Computed values

low-density amorphous structure of InGaZnO4 at 4.75 grams per cubic centimetre, H atom (neighbours Ga at 1.63 Å (which has 3 O), Zn at 1.74 Å (3 O); nearest O at 2.71 and 2.77 Å) at an O vacancy holding one H (charge 0; as H on metal; the missing O was bonded to 2 Ga and 1 Zn; nearest metals Zn at 1.7 Å, Ga at 1.7 Å, Ga at 2.7 Å, Ga at 3.6 Å and In at 3.8 Å) | LAK on r2SCAN geometries (remark: not checked against measurements; a learned potential made the glass; it may ionize in a larger cell; this form is never the stable one in HSE06) | isotropic ¹H hyperfine coupling 8.9 MHz | principal ¹H hyperfine value (smallest in size) 8.0 MHz | principal ¹H hyperfine value (middle in size) 8.3 MHz | principal ¹H hyperfine value (largest in size) 10.5 MHz
Ga-Zn-O in the amorphous phase (Ga:Zn at. ratio 5:1), H that isn't a hydroxyl's at an O vacancy holding two H (charge +1; with a neutral H atom or a hole on O) | DFT-r2SCAN (remark: not checked against measurements; a learned potential made the glass; such forms are almost never the stable ones) | isotropic ¹H hyperfine coupling (mean over 4 sites) 540 MHz | isotropic ¹H hyperfine coupling (lowest of 4 sites) 6 MHz | isotropic ¹H hyperfine coupling (highest of 4 sites) 1272 MHz | scatter (1σ) of the isotropic ¹H hyperfine coupling (over 4 sites) 609 MHz